formula & space group & system & method & theoretical E_CBM − E_VBM of the bands used [eV] \\
\hline
K3Cu3P2 & R-3m, no. 166 & temperature: 300, carriers: electrons, doping: 19 & r2SCAN's bands with HSE06's correction to the gap (without spin-orbit coupling) & 2.08 \\
MgZnO2 & P4/mmm & temperature: 300, carriers: holes, doping: 19 & r2SCAN's bands with HSE06's correction to the gap (without spin-orbit coupling) & 3.49 \\
MgNH (magnesium imide) & P4/nmm, no. 129 & temperature: 300, carriers: electrons, doping: 19 & r2SCAN's bands with HSE06's correction to the gap (without spin-orbit coupling) & 3.27 \\
r-boron monosulfide & - & temperature: 300, carriers: holes, doping: 19 & r2SCAN's bands with HSE06's correction to the gap (without spin-orbit coupling) & 2.95 \\